Calculated properties

Os3NiSb3As5 (space group Pm), -1% biaxial strain in the (001) plane by PBE → unit-cell parameter a 5.563 Å, b-axis lattice constant 3.139 Å, c 12.87 Å, volumetric mass density 10.11 g/cm3, mean nearest-neighbour (NN) spacing 2.505 Å, minimum first-shell distance around As 2.422 Å
TaSbO5 (space group P2/m, no. 10) by mBJ → conduction-band effective mass 0.49 mₑ
Ga2Al2N3As (space group Pm, no. 6), uniaxial [100] strain of +2%, laterally clamped by PBEsol → computed electronic band gap 0.00 eV
Ba3HfTi2O9 (space group P-3m1) by HSE06 → computed minimum direct band gap 3.703 eV
Sr2GeMnO6 (space group P-3m1, no. 164), at p = 4.5 GPa by PBEsol (remark: not the ground state) → conduction-band effective mass 1.76 mₑ
2H-SiC (space group P63mc), started as wurtzite by GW (G0W0 from PBE) → computed electronic band gap 3.08 eV; vs measured: band gap = 3.2 eV (2H)
rock-salt PbTe (space group Fm-3m), -0.5% biaxial strain in the (110) plane by rev-vdW-DF2 → computed electronic band gap 0.70 eV; vs measured: unstrained PbTe (Fm-3m): band gap = 0.3 eV (298 K)
Mo6PbSe4S4 (space group P-1, no. 2), +1% (001) biaxial strain by PBE → unit-cell parameter a 6.758 Å, b-axis lattice constant 6.858 Å, c 6.750 Å, volumetric mass density 6.515 g/cm3, mean nearest-neighbour (NN) spacing 2.491 Å, minimum first-shell distance around Pb 2.906 Å